Simulation summary

* Co2C in Pnnm, +1.5% shear strain between [001] and [010]: LDA average DOS within approximately ±0.2 eV of the Fermi level 0.883 states/eV per atom, strain energy per atom 0.647 meV/atom, tangential stress 1.578 GPa
* WHfS2Se2 in P3m1: rev-vdW-DF2 average DOS within approximately ±0.2 eV of the Fermi level 0.163 states/eV per atom
* Zr6AlSb in C2/m, +1% biaxial strain in the (001) plane: PBEsol unit-cell parameter a 10.31 Å, unit cell dimension b 4.272 Å, length of lattice vector c 8.513 Å, ρ_calc 6.798 g/cc, mean distance to the closest neighbouring atom 2.998 Å, shortest Sb nearest-neighbour distance 3.083 Å
* ZnTiTeO6 in Cm: r2SCAN computed band gap E_g 2.18 eV